DFT results

[MACE-MPA-0 (machine-learned potential)] Sc3Au2Zn (P4/mmm): cell volume per atom = 19.4 Å³/atom